First-principles data

[r²SCAN+rVV10] aminated m-HfO₂(001) slab carrying bridge-bonded NH₂ (3.8 nm⁻²) and bridge-bonded OH (3.8 nm⁻²), reaction N-H* + RuO4 → N-RuO3(OH)* (with one of the surface's N pulled off it and onto the Ru in the product's settled form), slab cell with a surface area of 1.06 nm² (remark: this method missed its lab check on barriers; the slab has a lower form): apparent activation energy relative to the separated reactants = 0.61 eV